Simulation summary

Task: estimate the r2SCAN meta-GGA result for largely disordered Ni₃Y on a-Al₂O₃, with 7 O/nm² at the interface (remark: a learned potential made the glass; this method failed its lab check).
Answer: effective work function 4.160 eV

Q: What does r2SCAN meta-GGA give for crystalline AlW on a-Al₂O₃, with 4.5 O/nm² at the interface (remark: a learned potential made the glass; this method failed its lab check)?
A: The effective work function is 4.110 eV.

Task: estimate the r2SCAN meta-GGA result for AlV on a-HfO₂ (remark: a learned potential made the glass; this method failed a lab check: effective work function on HfO₂).
Answer: effective work function 3.605 eV

Task: estimate the r2SCAN meta-GGA result for crystalline Cu₃Ni on a-Al₂O₃, with 7 O/nm² at the interface (remark: a learned potential made the glass; this method failed its lab check).
Answer: effective work function 6.461 eV

Q: What does r2SCAN meta-GGA give for W₃Ir on a-HfO₂ (remark: a learned potential made the glass; this method failed a lab check: effective work function on HfO₂)?
A: The effective work function is 4.027 eV.

Task: estimate the r2SCAN meta-GGA result for Cr3Ag on amorphous Al2O3 (remark: a learned potential made the glass; this method failed a lab check: effective work function on HfO₂).
Answer: effective work function 4.110 eV

Task: estimate the r2SCAN meta-GGA result for largely disordered AuCr on a-HfO₂, with 2 O/nm² at the interface (remark: a learned potential made the glass; this method failed its lab check).
Answer: effective work function 4.591 eV

Q: What does r2SCAN meta-GGA give for crystalline Nb₃Al on a-Al₂O₃, with 7 O/nm² at the interface (remark: a learned potential made the glass; this method failed its lab check)?
A: The effective work function is 4.168 eV.

Q: What does r2SCAN meta-GGA give for Ag3In on amorphous SiO2 (remark: a learned potential made the glass)?
A: The effective work function is 3.805 eV, the work function of the parted electrode is 4.091 eV and the unrelaxed work of separation is 0.056 J/m².

Task: estimate the r2SCAN meta-GGA result for crystalline W3TaC4 on amorphous Al2O3 with 7 O/nm² between them (remark: a learned potential made the glass; this method failed its lab check).
Answer: effective work function 4.673 eV

Q: What does r2SCAN meta-GGA give for crystalline IrNb on amorphous HfO2 (remark: a learned potential made the glass; this method failed its lab check)?
A: The effective work function is 4.126 eV.

Q: What does r2SCAN meta-GGA give for crystalline HfZrN₂ on a-HfO₂, with 4.5 O/nm² at the interface (remark: a learned potential made the glass; this method failed its lab check)?
A: The effective work function is 4.065 eV.

Task: estimate the r2SCAN meta-GGA result for crystalline NbTiC₂ on a-ZrO₂, with 2 O/nm² at the interface (remark: a learned potential made the glass; this method failed its lab check).
Answer: effective work function 5.285 eV

Q: What does r2SCAN meta-GGA give for AgNb on a-Al₂O₃ (remark: a learned potential made the glass; this method failed a lab check: effective work function on HfO₂)?
A: The effective work function is 4.036 eV.

Task: estimate the r2SCAN meta-GGA result for W₃Tl on a-ZrO₂ (remark: a learned potential made the glass; this method failed a lab check: effective work function on HfO₂).
Answer: effective work function 4.166 eV

Q: What does r2SCAN meta-GGA give for crystalline MoAlN2 on amorphous HfO2 with 2 O/nm² between them (remark: a learned potential made the glass; this method failed its lab check)?
A: The effective work function is 4.256 eV.